Simulation summary

Al5P3As2 (space group Imm2) | PBE+D3(BJ) | directional harmonic mean hole mass ⟨1/mh*⟩⁻¹: 0.301 m0
GeSiS4 (space group I-4) | DFT (r2SCAN) | directional harmonic mean hole mass ⟨1/mh*⟩⁻¹: 1.214 m0
Sn2CSi9 (space group P3) | DFT (r2SCAN) (remark: doubtful: the gap is so narrow that the bands may be inverted) | directional harmonic mean hole mass ⟨1/mh*⟩⁻¹: 0.255 m0
SnSiO4 (space group I41md) | mBJ | directional harmonic mean hole mass ⟨1/mh*⟩⁻¹: 1.614 m0